## O vacancy with added N near the amorphous Al₂O₃/amorphous InGaZnO₄ interface, 0.6 Å into the amorphous Al2O3 from interface 1
HSE06 hybrid DFT results
remark: one site in one model; this method missed its lab check
a_iso (14N, atom with the most spin, q = 0): 20.2 MHz

## near-interfacial (V_O + N) defect in the a-Al₂O₃/bixbyite In₂O₃(001) heterostructure, 4.7 Å into the bixbyite In2O3 from interface 1
HSE06 hybrid DFT results
remark: one site in one model; this method missed its lab check
a_iso (14N, atom with the most spin, q = +3): 20.9 MHz

## O vacancy with added NH near the interface of amorphous HfO₂ on amorphous InGaZn₄O₇, 0.6 Å into the amorphous InGaZn4O7 from interface 1
HSE06 hybrid DFT results
remark: one site in one model; this method missed its lab check
a_iso (14N, atom with the most spin, q = +1): 31.3 MHz

## O vacancy with added N near the amorphous HfO₂/amorphous InGa₃Zn₂O₈ interface, 1.0 Å into the amorphous HfO2 from interface 1
HSE06 hybrid DFT results
remark: one site in one model; this method missed its lab check
a_iso (14N, atom with the most spin, q = +4): 41.2 MHz

## O vacancy with added NH near the interface of amorphous SiO₂ on amorphous InGaZnO₄, 6.4 Å into the amorphous InGaZnO4 from interface 1
HSE06 hybrid DFT results
remark: one site in one model; this method missed its lab check
a_iso (14N, atom with the most spin, q = +1): 33.8 MHz

## an O vacancy with added N near the interface of amorphous HfO2 on amorphous In2O3, 5.4 Å into the amorphous HfO2 from interface 1
HSE06 hybrid DFT results
remark: one site in one model; the defect moves or rebonds away from this site; this method missed its lab check
a_iso (14N, atom with the most spin, q = +4): 45.9 MHz

## Ga vacancy near the interface of Al2O3 on GaN(0001), 4.2 Å into the GaN from interface 2, the N face, (000-1), of GaN against Al2O3, at a site bonded to 4 N
HSE06 hybrid DFT results
remark: one site in one model; this method missed its lab check
a_iso (14N, atom with the most spin, q = -1): 18.7 MHz

## O interstitial near the SiO₂/Si₃N₄ interface, 3.2 Å into the amorphous Si3N4 from interface 1, bonded to 2 Si at charge 0, bonded to 2 Si at charge -2
HSE06 hybrid DFT results
remark: one site in one model; this method missed its lab check
a_iso (14N, atom with the most spin, q = -1): 30.1 MHz

## O vacancy with added N near the amorphous Al₂O₃/amorphous InGa₃Zn₂O₈ interface, 0.8 Å into the amorphous InGa3Zn2O8 from interface 2
HSE06 hybrid DFT results
remark: one site in one model; this method missed its lab check
a_iso (14N, atom with the most spin, q = +4): 7.8 MHz

## O vacancy with added N near the amorphous Al₂O₃/amorphous InGaZn₄O₇ interface, 2.2 Å into the amorphous InGaZn4O7 from interface 1
HSE06 hybrid DFT results
remark: one site in one model; this method missed its lab check
a_iso (14N, atom with the most spin, q = +1): 20.4 MHz

## Si DB (three C back bonds) with the DB atom replaced by N near the interface of SiO₂ on the (0001) and (000-1) faces of 4H-SiC, 0.8 Å into the 4H-SiC from interface 1, the Si face, (0001), of 4H-SiC against SiO2
HSE06 hybrid DFT results
remark: one site in one model; this method missed its lab check
a_iso (14N, atom with the most spin, q = +1): 45.6 MHz

## O vacancy with added N near the amorphous Al₂O₃/amorphous In₃GaZn₂O₈ interface, 0.6 Å into the amorphous In3GaZn2O8 from interface 2
HSE06 hybrid DFT results
remark: one site in one model; this method missed its lab check
a_iso (14N, atom with the most spin, q = 0): 28.8 MHz

## N dangling bond (backed by three Ga) near the interface of HfO₂ on GaN(0001), 1.3 Å into the GaN from interface 2, the N face, (000-1), of GaN against HfO2
HSE06 hybrid DFT results
remark: one site in one model; this method missed its lab check
a_iso (14N, atom with the most spin, q = 0): 38.3 MHz

## Ga vacancy (V_Ga) near the heterojunction of pseudomorphic Al₀.₅Ga₀.₅N with GaN(0001), 6.0 Å into the Al0.5Ga0.5N from interface 2, the N face, (000-1), of GaN against Al0.5Ga0.5N, at a site bonded to 4 N
HSE06 hybrid DFT results
remark: one site in one model; the defect moves or rebonds away from this site; this method missed its lab check
a_iso (14N, atom with the most spin, q = +4): 28.2 MHz